{"formula": "AlCuNi", "sg": "I4mm", "case": "biaxially strained by -2% in the (100) plane", "xc": "DFT-PBE", "DOS within ~0.2 eV of E_F [states/eV per atom]": 0.476, "mean Fermi velocity ⟨v_F⟩ [10⁵ m/s]": 6.286, "elastic strain energy [meV per atom]": -0.269, "mean in-plane stress (negative in compression) [GPa]": 0.016}
{"formula": "In3GaSe4", "sg": "Cmmm", "case": "on the lattice of In3GaTe4", "xc": "DFT-PBE", "DOS within ~0.2 eV of E_F [states/eV per atom]": 0.371}
{"formula": "ZnNi2Mn", "sg": "Pmmm", "xc": "WC", "DOS within ~0.2 eV of E_F [states/eV per atom]": 0.450, "mean Fermi velocity ⟨v_F⟩ [10⁵ m/s]": 4.429, "spin polarisation of the electronic states near the Fermi level [%]": 4.84, "largest local magnetic moment (spin contribution) [μ_B]": 3.332}
{"formula": "CaIn2", "sg": "P63/mmc", "case": "+1.5% biaxial strain in the (10-10) plane", "xc": "PBE+D3(BJ)", "DOS within ~0.2 eV of E_F [states/eV per atom]": 0.170}
{"formula": "Cu2NBr", "sg": "P-4m2", "case": "on the lattice of Cu2NCl", "xc": "DFT-PBE", "DOS within ~0.2 eV of E_F [states/eV per atom]": 0.475, "mean Fermi velocity ⟨v_F⟩ [10⁵ m/s]": 4.252}
{"formula": "TaNbMo2P4", "sg": "Amm2", "case": "+3% biaxial strain in the (001) plane", "xc": "DFT-PBE", "DOS within ~0.2 eV of E_F [states/eV per atom]": 0.521, "elastic strain energy [meV per atom]": 32.31, "mean in-plane stress (negative in compression) [GPa]": 11.03}
{"formula": "SnH", "sg": "P42/mmc", "xc": "rev-vdW-DF2", "DOS within ~0.2 eV of E_F [states/eV per atom]": 0.279, "mean Fermi velocity ⟨v_F⟩ [10⁵ m/s]": 9.386}
{"formula": "PdSn", "sg": "Pnma", "case": "-0.5% biaxial strain in the (010) plane", "xc": "LAK", "DOS within ~0.2 eV of E_F [states/eV per atom]": 0.216}